Cu_Si at the (112)[11̄0] symmetric tilt grain boundary in C11b MoSi₂, one solute per 0.82 nm² of boundary area; RPBE (remark: not checked against measurements); segregation energy at the most stable site, relative to a substitutional site in bulk MoSi₂ (negative = favorable segregation) -0.55 eV